NaSi2BO6 in P4_32_12, #96 | r2SCAN | average volume per atom 11.9 Å³/atom
Sn2AuSc2Li in P-4m2, #115 | r²SCAN+rVV10 | average volume per atom 21.6 Å³/atom